Computed values

r2SCAN+D3(BJ)-ATM run on InScSe2O6F2 in No. 6 finished: hole effective mass mh* harmonically averaged over directions = 1.848 mₑ
r2SCAN+rVV10 run on Ga2MoNaF6 in No. 225 (remark: doubtful) finished: hole effective mass mh* harmonically averaged over directions = 6.810 mₑ
r²SCAN run on CsBaSb in P4/nmm (remark: doubtful) finished: hole effective mass mh* harmonically averaged over directions = 1.231 mₑ
r²SCAN run on Al3Ga5Sb4As4 in No. 38 finished: hole effective mass mh* harmonically averaged over directions = 0.134 mₑ, highest Γ-point phonon frequency of the simulation cell = 347.9 cm⁻¹, mixing enthalpy with respect to Amm2 Ga5Al3Sb8 and Amm2 Ga5Al3As8 = 37.14 meV atom⁻¹
optPBE-vdW run on CdRbP in No. 129 finished: hole effective mass mh* harmonically averaged over directions = 0.529 mₑ, modulus of rigidity (Hill average) = 15.55 GPa, Young's modulus (Voigt–Reuss–Hill average) = 39.41 GPa, elastic tensor component C11 = 59.41 GPa, elastic tensor component C12 = 16.28 GPa
rev-vdW-DF2 run on HfTeF2 in No. 160 finished: hole effective mass mh* harmonically averaged over directions = 0.317 mₑ
TASK run on RbBa2TaO5 in Immm (remark: doubtful) finished: hole effective mass mh* harmonically averaged over directions = 3.219 mₑ
DFT-LDA run on Zn3Pb2S2Se3 in No. 160 finished: hole effective mass mh* harmonically averaged over directions = 0.521 mₑ
r2SCAN+D3(BJ)-ATM run on Bi2Sr3Se6 in No. 166 finished: hole effective mass mh* harmonically averaged over directions = 0.725 mₑ
DFT-LDA run on Te4Sb3AsCl4 in Cm finished: hole effective mass mh* harmonically averaged over directions = 0.436 mₑ
GGA-PBEsol run on ordered Hg0.5Zn0.5S in No. 33 finished: hole effective mass mh* harmonically averaged over directions = 0.229 mₑ
TASK run on BiLi2SbSe4 in No. 10 finished: hole effective mass mh* harmonically averaged over directions = 0.919 mₑ
TASK run on LiLaSTe in No. 166 finished: hole effective mass mh* harmonically averaged over directions = 0.807 mₑ
GGA-PBEsol run on Ga2CdBa2O6 in No. 12 (remark: doubtful) finished: hole effective mass mh* harmonically averaged over directions = 1.287 mₑ
r²SCAN run on Cd5Zn3Se4Te4 in R3m finished: hole effective mass mh* harmonically averaged over directions = 0.298 mₑ
r²SCAN run on AlRbSe2 in No. 140 (remark: doubtful) finished: hole effective mass mh* harmonically averaged over directions = 0.741 mₑ